Simulation summary

cubic PdAl [P213, #198], Al interstitial (Al_i) by r2SCAN + transition-state theory with r2SCAN vibrations (remark: this method missed its lab check on diffusion in compounds; its lowest form is Al on Pd's site plus Pd interstitial; the barrier is too low for transition-state theory) -> log10 of the defect diffusion coefficient in cm²/s at 300 °C -4.6
electron-impact cracking of GaOCl gas to GaO⁺ + Cl + 2e⁻ by ωB97M-V//ωB97X-D3(BJ) (remark: not checked against measurements; unsure, as CCSD(T) disagrees) -> thermochemical threshold Eth(0 K) 13.42 eV
bare RuAl(110), surface Ru atom (bonded to 6 Al and 4 Ru, and to 2 C of the adsorbate; 0.2 Å above the adsorbate-free surface's top heavy atom) beside intact adsorbed W(CO)6, coverage 1.00 per nm² by RPBE ΔSCF on r2SCAN+rVV10 geometries (remark: its lab check passed, but had no case like this; at best metastable, as a reacted form is lower) -> Ru 3d5/2 BE shift from the substrate signal 0.56 eV
the reaction IrCl2* + H* → IrCl* + HCl* on Si-terminated IrSi(011) (axes b < a < c) by RPBE//rev-vdW-DF2 (remark: this method puts whole depositions too far uphill) -> ΔE of reaction with adsorbates at infinite separation 0.68 eV
(110)-oriented silicon with hydrogen surface termination outside the reaction site, band of the Si-H stretch of SiH3 bonded to Si (one mode per cell) at the reacting site before the step SiH3* → SiH* + H2(g) (at two bonded surface atoms (Si-SiH3 and Si-H)), 1.3 nm² surface cell by PBEsol (remark: not checked against measurements; rough, from few k-points) -> per-cell infrared absorption intensity summed over x and y in the surface plane 170 km/mol
perovskite LaAlO3, stress-free, space group Imma, pseudocubic axes a ≤ b ≤ c by r2SCAN+rVV10 (remark: its symmetry isn't settled) -> a 3.775 Å, b 3.784 Å, lattice constant c 3.784 Å, V per formula unit 54.04 Å3
N_O defect in a-In-Ga-Zn-O with a cation ratio of In:Ga:Zn = 1:1:4 by HSE06 (remark: a learned potential made the glass; not checked against measurements, and a related check on crystals missed; a single hole may be bound too weakly) -> standard deviation over sites of the effective correlation energy U 0.61 eV
4H-SiC, complex of H at an interstitial site and Ge substituting for Si (H_i–Ge_Si), 4H polytype, charge 0, spin 1/2, on the quasi-cubic site of Si, about Cs symmetry, nucleus: Si with 4 C at 1.87 to 1.89 Å, 3.97 Å from the atom with the most spin, mean of 2 alike by HSE06 (remark: this charge is never the stable one) -> integrated spin magnetization in the atom's Voronoi volume 0.016 electrons, s-projected spin magnetization within the atom's PAW sphere 0.003 electrons, site-projected net spin of p character (PAW sphere) 0.009 electrons, d-orbital spin population in the atom's PAW sphere 0.001 electrons
reaction Ir(EtCp)(cod)* → Ir(cod)* + (EtCp)* on Ir(111) precovered with 0.6 (EtCp) per nm², 1.61 nm² cell, cod: 1,5-cyclooctadiene by harmonic transition-state theory on RPBE//rev-vdW-DF2 (remark: a lower path, on which other bonds change too, may exist; the saddle is mainly another motion than the bond's breaking; may be too fast, as any rise to the separated fragments isn't counted; the reactant is unbound in this method, so this means little) -> lg(k_fwd/s⁻¹) at 200 °C -0.9, lg(k_fwd/s⁻¹) at 300 °C 1.5, lg(k_fwd/s⁻¹) at 400 °C 3.3
N_O defect in a-In-Ga-Zn-O with a cation ratio of In:Ga:Zn = 2:1:1, O site with Ga–O = 1.87 Å and In–O = 2.05, 2.14 Å before defect formation by DD-PBE0 (remark: a learned potential made the glass; not checked against measurements, and a related check on crystals missed; one site in one model) -> charge-state transition level (+1/−1) under the CBM 1.21 eV, charge-state transition level (+1/−1) referenced to the VBM 1.77 eV
amorphous Al2O3 with 7.2 OH per nm², reaction O-H* + HfCpCl3 → O-HfCl3* + CpH (HfCpCl3 = trichloro(cyclopentadienyl)hafnium), 1.11 nm² cell by rev-vdW-DF2//r2SCAN+rVV10 (remark: r2SCAN+rVV10 missed its lab check on barriers; a higher saddle may lie on the way; one patch of a glass that a learned potential made; other bonds change too; the slab has a lower form) -> ETS relative to the separated reactants -0.48 eV
thermal ALD of Al3Ti on Al-terminated Al3Ti(110) using TiCl4 followed by Al(N(CH3)2)3 and then H2, doses: 10 Pa for 2 s then 100 Pa for 10 s then 100 Pa for 10 s, with 5 s purges by a mean-field microkinetic model on optB88-vdW//rev-vdW-DF2 (worse than guessing on published processes) (remark: this model missed its lab check; saturation is unsure, as dense layers rebuild the surface; etching, with solid TiC favoured; that may be false, as this functional puts deposition too far uphill) -> net number of Al atoms deposited per unit area per cycle at 300 °C -1.9 atoms/nm², net number of Ti atoms deposited per unit area per cycle at 300 °C -0.64 atoms/nm²
gas-phase dissociative electron attachment e⁻ + Ir(MeCp)(C4H6) → Ir(MeCp)⁻ + 1,3-C4H6, ligand: butadiene by PBE0-D3(BJ)//ωB97X-D3(BJ) (remark: not checked against measurements) -> thermochemical threshold Eth(0 K) 3.76 eV
SiH4 adsorbate on the clean (100) surface of nickel, coverage 1.04 per nm², reacted: split into SiH (on Ni) and 3 × H (on Ni), 3 Si-H bonds opened by RPBE (remark: the same calculation in r2SCAN+rVV10 missed its lab check) -> reactive adsorption energy from the gas (negative if exothermic) -2.31 eV
cubic Mo3Al [Pm-3n, #223], Cl substituting for Mo in an off-center position by RPBE (remark: not checked against measurements) -> formation energy relative to the most stable Cl site in the extreme Mo-rich limit, where a native defect has zero formation energy 1.09 eV, formation energy relative to the most stable Cl site in the extreme Al-rich limit, where a native defect has zero formation energy 0.00 eV, ΔEf relative to the most stable Cl site (midpoint chemical potentials) 0.00 eV
amorphous In-Zn oxide (In:Zn = 1:3), In atom (neighbours O at 2.10, 2.16, 2.20, 2.21, 2.35 and 2.52 Å; nearest metal Zn at 3.12 Å; 4.36 Å from the defect) at an O vacancy (charge +1; the missing O was bonded to 1 In and 3 Zn; nearest metals Zn at 1.9 Å, Zn at 2.0 Å, Zn at 2.4 Å, In at 2.6 Å and Zn at 3.1 Å) by r2SCAN (remark: a learned potential made the glass; it may ionize in a larger cell; this form is never the stable one in HSE06) -> s-projected atomic spin population (PAW sphere) 0.003 electrons, spin-up minus spin-down p occupancy of the atom's PAW sphere 0.000 electrons, d-orbital spin population in the atom's PAW sphere 0.000 electrons
the gas-phase dissociative electron attachment e⁻ + Hf(OEt)4 → Hf(OEt)3 + OEt⁻ by B2GP-PLYP-D3(BJ)//ωB97X-D3(BJ) (remark: not checked against measurements) -> thermochemical threshold Eth(0 K) 3.55 eV
bare W(110) surface, reaction SiMe3Cl → SiMe3* + Cl* (SiMe3Cl = chlorotrimethylsilane), surface cell area 1.13 nm² by r2SCAN+rVV10 (remark: this method missed its lab check on barriers) -> Ea from the adsorbed state 0.47 eV, ETS relative to the separated reactants -0.32 eV
unsupported 8-cation-layer Hf0.5Zr0.5O2 (-101) slab cleaved from the monoclinic P21/c phase, alternating Hf and Zr planes, 1 O adsorbed as peroxide on each surface per 35 Å² cell by r2SCAN+rVV10 (remark: not checked against measurements) -> effective co-ordination number of cation layer 7, counting inwards from the face whose vacuum level is higher 7.2, effective co-ordination number of cation layer 8, counting inwards from the face whose vacuum level is higher 5.2
pristine (100) surface of TiN, reaction [C4H10O3P]* + Ru(dmbd)(CO)3 → [C4H10O3P]Ru(dmbd)(CO)2* + CO (Ru(dmbd)(CO)3 = tricarbonyl(2,3-dimethylbutadiene)ruthenium) at a full inhibitor layer of butylphosphonic acid (bound by BuPO3H2 → PC4H10O3* + ½ H2; 5.6 per nm²), surface cell area 1.78 nm² by rev-vdW-DF2//r2SCAN+rVV10 (remark: not checked against measurements; from a constrained structure, not a true saddle) -> ETS relative to the separated reactants 7.32 eV, Ea from the adsorbed state 7.71 eV
clean TiC(100) surface with an adsorbed Ag_6 cluster, lowest in energy among the flat-lying isomers by r2SCAN+rVV10 -> shortest Ag-Ag distance in the cluster 2.65 Å, minimum distance to surface C atoms 2.20 Å, net atomic charge summed over the cluster, Bader method 0.12 e, total Hirshfeld spin moment of the cluster 0.0 μB, metal–support adhesion energy of the whole cluster, with the free cluster held in its adsorbed shape (positive if bound) 6.67 eV
reaction Al(CH3)3Cl* + CoCl* → Al(CH3)2Cl* + Co(CH3)Cl* on the Al/Co-terminated CoAl(110) surface by r2SCAN+rVV10//rev-vdW-DF2 (remark: the same calculation in rev-vdW-DF2 missed its lab check; the energy of spin polarization is rev-vdW-DF2's; the program warned about an electronic state; the path may rise further; only an estimate, as no saddle converged; the slab's lower magnetic state isn't used) -> activation energy Ea (reference: reactants adsorbed separately) 0.77 eV
the 180° domain wall on (31-40) in wurtzite MgTe, an IDB* with a kink every 3½ cells, whose step moves those kinks by r2SCAN+rVV10 (remark: this method missed its lab check) -> domain-wall expansion (wall-normal) 9 pm
amorphous InGaZnO4, Zn atom (with a share of the trapped electrons; neighbours O at 1.87 and 2.07 Å; H at 2.20 Å; nearest metal Ga at 2.32 Å; 1.87 Å from the defect) at an O vacancy holding one H (charge -1; as H on metal; the missing O was bonded to 1 Ga and 2 Zn; nearest metals Zn at 1.9 Å, Ga at 2.0 Å, Zn at 2.1 Å, Ga at 2.6 Å and Zn at 2.9 Å) by r2SCAN (remark: such values missed their lab check; a learned potential made the glass; metals trap two of the electrons, and in HSE06 such forms are almost never as stable as charge +1; includes a lasting rearrangement of the glass; the sign means little, as η is near 1) -> zinc-67 quadrupolar coupling C_Q -43.5 MHz, electric-field-gradient (EFG) asymmetry η 0.98